Calculated properties

crystal & system & theory & remark & result \\
\hline
organosilicate glass (SiCOH) with CH3/Si = 2/3 (Si$_{27}$C$_{18}$O$_{45}$H$_{54}$ model) & one H2O molecule & rev-vdW-DF2 on r²SCAN+rVV10 geometries & not checked against measurements; the glass is a bond-switching model & solution energy at the lowest site (from the free gas, negative if bound, median over 5 cells) -0.44 eV \\
hydrogenated a-SiCN containing 21 atom % H (Si$_{46}$N$_{32}$C$_{26}$H$_{28}$ supercell) & one Ne atom & r²SCAN on r²SCAN+rVV10 geometries & not checked against measurements; the glass is a bond-switching model; in some cells counted from a lower form of the glass & solution energy at the lowest site (from the free gas, negative if bound, median over 5 cells) -0.05 eV \\
low-density amorphous SiO$_2$ network & one Ar atom & r²SCAN on r²SCAN+rVV10 geometries & not checked against measurements; the glass is a bond-switching model & solution energy at the lowest site (from the free gas, negative if bound, median over 5 cells) -0.08 eV \\
amorphous Si$_{44}$N$_{62}$H$_{26}$ (a model of SiN:H at 20 at.% H concentration) & one CO molecule & r²SCAN on r²SCAN+rVV10 geometries & not checked against measurements; the glass is a bond-switching model; for the intact gas, which may also react with the glass & solution energy at the lowest site (from the free gas, negative if bound, median over 5 cells) 0.26 eV \\
hydrogenated a-SiCN containing 39 atom % H (Si$_{36}$N$_{22}$C$_{28}$H$_{54}$ supercell) & one Cl2 molecule & PBE0-D3(BJ) on r²SCAN+rVV10 geometries & not checked against measurements; the glass is a bond-switching model; for the intact gas, which may also react with the glass; in some cells the gas is partly an ion, which semilocal DFT favours & solution energy at the lowest site (from the free gas, negative if bound, median over 5 cells) -0.35 eV \\
amorphous HfSiO4 & one Ne atom & r²SCAN+rVV10 & not checked against measurements; a learned potential made the glass & solution energy at the lowest site (from the free gas, negative if bound, median over 5 cells) -0.16 eV; solution energy at the lowest site with zero-point energy (from the free gas, negative if bound, median over 5 cells) -0.15 eV \\
amorphous hydrogenated silicon with 10 at.% hydrogen content (simulated as H$_{12}$Si$_{108}$) & one N2 molecule & rev-vdW-DF2 on r²SCAN+rVV10 geometries & not checked against measurements; a learned potential made the glass; for the intact gas, which may also react with the glass & solution energy at the lowest site (from the free gas, negative if bound, median over 5 cells) 0.07 eV \\
carbon-doped oxide (SiCOH) with one CH3 per Si (amorphous Si$_{22}$C$_{22}$O$_{33}$H$_{66}$ model) & one NH3 molecule & PBE0-D3(BJ) on r²SCAN+rVV10 geometries & not checked against measurements; the glass is a bond-switching model & solution energy at the lowest site (from the free gas, negative if bound, median over 5 cells) -0.38 eV \\
organosilicate glass (SiCOH) with CH2 as a quarter of its bridges (modelled as Si32C16O48H32) & one NO molecule & rev-vdW-DF2 on r²SCAN+rVV10 geometries & not checked against measurements; the glass is a bond-switching model; the search can miss sites where the gas takes an electron or reacts; in some cells a lower site may be missing & solution energy at the lowest site (from the free gas, negative if bound, median over 5 cells) -0.29 eV \\
organosilicate glass (SiCOH) with one methyl group to three Si (modelled as Si30C10O55H30) & one H2O molecule & PBE0-D3(BJ) on r²SCAN+rVV10 geometries & not checked against measurements; the glass is a bond-switching model & solution energy at the lowest site (from the free gas, negative if bound, median over 5 cells) -0.45 eV \\
vitreous Al$_2$SiO$_5$ & one He atom & PBE0-D3(BJ) on r²SCAN+rVV10 geometries & not checked against measurements; a learned potential made the glass; in some cells counted from a lower form of the glass & solution energy at the lowest site (from the free gas, negative if bound, median over 5 cells) 0.02 eV \\